Computed values

| crystal | system | method | remark | result |
|---|---|---|---|---|
| bilayer of BiTeI (I-Bi-Te from the bottom) on BiTeI (Te-Bi-I from the bottom) in AbC BcA stacking | stacking sequence read from the bottom up, capital letters denote anions | HSE06 on r2SCAN+rVV10 geometries | not checked against measurements | computed band gap 2.0 eV |
| 2H-AlN | (Ti_Al–Hᵢ) defect complex, net charge -2, S = 1 spin state, roughly Cs-symmetric | PBEsol on HSE06 geometries | - | net spin on all the Al atoms 0.28 electrons; net spin on all the H atoms 0.10 electrons; net spin on all the N atoms 0.30 electrons; net spin on all the Ti atoms 1.33 electrons |
| 4H-SiC | (Al_Si–O_C) defect complex, charge-state-specific ground-state geometry | HSE06 | not checked against measurements | transition level above the valence band top at a hydrostatic volume change of -1.5% (+1/0) 2.643 eV; transition level above the valence band top at a hydrostatic volume change of +1.5% (+1/0) 2.504 eV; transition level above the valence band top at -2% biaxial strain in the (001) plane (+1/0) 2.678 eV; transition level above the valence band top at +2% biaxial strain in the (001) plane (+1/0) 2.259 eV; transition level above the valence band top at -1% strain under uniaxial stress along [100] in the most favourable orientation (+1/0) 2.492 eV; transition level above the valence band top at +1% strain under uniaxial stress along [100] in the most favourable orientation (+1/0) 2.437 eV |
| a-In–Ga–Zn–O with cation ratio In:Ga:Zn = 4:1:1 | O atom (bonded to 4 In at 2.11 to 2.53 Å), defect-free quenched configuration #7 | r2SCAN with semicore states | such values missed their lab check; a learned potential made the glass | quadrupole coupling C_Q of ¹⁷O 2.70 MHz |
| a-Ga-Zn-O (cation ratio Ga:Zn = 1:2) | O atom (neighbours Zn at 1.88 Å (which has 2 O), Zn at 1.99 Å (4 O), Zn at 2.10 Å (5 O), Zn at 2.13 Å (4 O); 2.88 Å from the defect) at an O vacancy holding one H (charge 0; as H on metal; the missing O was bonded to 2 Ga and 1 Zn; nearest metals Zn at 1.6 Å, Ga at 1.9 Å, Ga at 2.1 Å, Zn at 3.1 Å and Zn at 3.5 Å) | LAK on r2SCAN geometries | not checked against measurements; a learned potential made the glass; this form is never the stable one in HSE06 | isotropic ¹⁷O hyperfine coupling -27.3 MHz; principal ¹⁷O hyperfine value (smallest in size) -16.7 MHz; principal ¹⁷O hyperfine value (middle in size) -16.8 MHz; principal ¹⁷O hyperfine value (largest in size) -48.2 MHz |
| acetic acid adsorbed on GaN(10-10), with one F on each top Ga and one H on each top N | coverage 1.01 per nm², intact | r2SCAN+rVV10 | - | net Bader charge on the adsorbate 0.02 e; vacuum level shift on adsorption -0.76 eV |
| OH-terminated α-cristobalite SiO₂(101) with 4.9 single Si-OH groups per nm² | band of the O-H stretch of OH bonded to Si (one mode per cell) at the reacting site after the step O-H* + SiH2I2 → O-SiH2I* + HI, cell area 1.6 nm² | rev-vdW-DF2 | the product may have lower forms | mean length of the stretching bonds 0.971 Å |
| Zn₂SnO₄ (P₄₁₂₂) with 25% of the Sn sites occupied by Ti (3.1×10²¹ cm⁻³) | neutral dopants in a periodic supercell, undoped r2SCAN lattice parameters, without SOC | HSE06 on r2SCAN geometries | this method missed its lab check; other states lie between the host-like edges | computed change in the band gap on doping (between the host-like band edges) 0.311 eV |
| gaseous Hf(NEt2)3 | name: tris(diethylamido)hafnium | G0W0@ωB97X-D3(BJ)//ωB97X-D3(BJ) | not checked against measurements | binding energy of occupied level 1 (counted from the highest, with levels of like energy grouped) 5.3 eV; binding energy of occupied level 2 (counted from the highest, with levels of like energy grouped) 7.9 eV; binding energy of occupied level 3 (counted from the highest, with levels of like energy grouped) 8.1 eV; binding energy of occupied level 4 (counted from the highest, with levels of like energy grouped) 10.5 eV; binding energy of occupied level 5 (counted from the highest, with levels of like energy grouped) 10.7 eV; binding energy of occupied level 6 (counted from the highest, with levels of like energy grouped) 12.0 eV |
| beta-Si₃N₄ | Tc_Si defect, charge +1, spin 1, about Cs symmetry, nucleus: Si with 4 N at 1.71 to 1.75 Å, 2.95 Å from the atom with the most spin | DD-PBE0 on HSE06 geometries | the isotropic part lacks core polarization | isotropic ²⁹Si hyperfine coupling a -16.5 MHz; axial ²⁹Si hyperfine coupling b (A∥ = a + 2b) -1.37 MHz |
| bulk BP (F-43m) in which 1.56% of the phosphorus sites are occupied by sulfur (impurity density 6.7×10²⁰ cm⁻³) | neutral dopants in a periodic supercell, undoped r2SCAN lattice parameters, without SOC | TASK on r2SCAN geometries | the same calculation in HSE06 missed its lab check | computed change in the band gap on doping (between the host-like band edges) -0.019 eV |
| hydroxylated monoclinic HfO₂(001) (bridging OH density 7.6 nm⁻²) | band of the bend of OH bonded to two Hf (the highest in wavenumber of 4 such; one mode per cell) at the reacting site after the step O-H* + MoO2Cl2 → O-MoO2Cl* + HCl, cell area 1.1 nm² | rev-vdW-DF2 | such values missed their lab check in r2SCAN+rVV10; the product may have lower forms | harmonic wavenumber 1209 cm-1 |
| the gas-phase protolysis SiH3N(CH3)2 + PH3 → PH2SiH3 + HN(CH3)2 | - | transition-state theory with Eckart tunneling on ωB97M-V//ωB97X-D3(BJ) | this method missed its lab check on rates | log10 of the reaction probability per collision (100 °C, high-pressure limit) -23.4; log10 of the reaction probability per collision (200 °C, high-pressure limit) -19.4; log10 of the reaction probability per collision (300 °C, high-pressure limit) -16.8; log10 of the reaction probability per collision (400 °C, high-pressure limit) -14.9 |
| MgF2(110) | reaction Mg(tfac)* + F* → Mg vacancy + MgF(tfac)(g) (tfac = trifluoroacetylacetonate) at a top Mg atom (originally bonded to 5 F), 1.58 nm² cell | rev-vdW-DF2//r2SCAN+rVV10 | not checked against measurements | desorption energy of the etch product 5.04 eV |
| a single Rh adatom at a close-packed step of V(110) | - | r2SCAN+rVV10 | the adatom is metastable, as it's lower once it enters or rearranges the surface | energy at the step's foot relative to the terrace -0.449 eV |
| glassy InGaZnO₄ | Zn atom (bonded to 4 O and 1 H; to 5 O without the defect; 1.75 Å from the defect) at an O vacancy with one H 2.6 Å away (charge -1; as H on metal; the missing O was bonded to 1 In, 1 Ga and 1 Zn; the metals nearest to the vacant site are In at 1.5 Å, Ga at 1.6 Å, Ga at 2.6 Å, Ga at 3.5 Å and Ga at 3.6 Å) | r²SCAN | such values missed their lab check; a learned potential made the glass; the structure isn't a minimum in HSE06; metals trap two of the electrons, and in HSE06 such forms are almost never as stable as charge +1 | quadrupole coupling C_Q of ⁶⁷Zn 7.3 MHz; field-gradient asymmetry η 0.58 |